First-principles data

| Compound | Case | Theory | Remark | log10(rate on oxidised W / rate on SiOCH) at 250 °C | log10(rate on oxidised W / rate on SiOCH) at 350 °C |
|---|---|---|---|---|---|
| amorphous WO3 with 4.1 OH per nm² (a model of tungsten's native oxide) versus methylated amorphous SiO2 (a model of SiOCH), with 2.8 Si-CH3 and 1.4 OH per nm² | initial uptake of bis(ethylcyclopentadienyl)ruthenium after the inhibitor bis(dimethylamino)dimethylsilane (100 Pa; a layer with a one-molecule gap in each cell wherever it stays, which leaves SiOCH with none), precursor pressure of 10 Pa | transition-state theory on HSE06-D3(BJ)//r²SCAN+rVV10 (no better than guessing on published processes) | r2SCAN+rVV10 missed its lab check on sticking probabilities; first steps on ideal surfaces, not a film's selectivity; one patch of a glass that a learned potential made; the slab may have a lower form; this approach missed its lab check on selectivity; uptake on SiOCH may be too high; uptake on oxidised W is rough | 3.7 | 2.3 |